## Co2CeAs2 (space group I4/mmm)
r²SCAN results
electric field gradient (EFG) Vzz at cobalt nuclei: -2.67 ×10²¹ V/m²
Co-site field-gradient asymmetry parameter: 0.00
abs(CQ) for Co: 27.1 MHz
max. NQR freq. (Co): 5.81 MHz
electric field gradient (EFG) Vzz at arsenic nuclei: 14.2 ×10²¹ V/m²
As-site field-gradient asymmetry parameter: 0.00

## NpUSr2S6 (space group P21/c)
r2SCAN+rVV10 results
electric field gradient (EFG) Vzz at strontium nuclei: -3.76 ×10²¹ V/m²
Sr-site field-gradient asymmetry parameter: 0.52
abs(CQ) for Sr: 27.7 MHz
max. NQR freq. (Sr): 4.52 MHz

## rubidium strontium phosphate (space group Pnma)
r²SCAN results
electric field gradient (EFG) Vzz at rubidium nuclei: 2.76 ×10²¹ V/m²
Rb-site field-gradient asymmetry parameter: 0.17
abs(CQ) for Rb: 8.91 MHz
max. NQR freq. (Rb): 4.47 MHz
electric field gradient (EFG) Vzz at strontium nuclei: -5.20 ×10²¹ V/m²
Sr-site field-gradient asymmetry parameter: 0.73

## SnIn6Te10 (space group C2)
r2SCAN+rVV10 results
electric field gradient (EFG) Vzz at tin nuclei: 2.89 ×10²¹ V/m²
Sn-site field-gradient asymmetry parameter: 0.53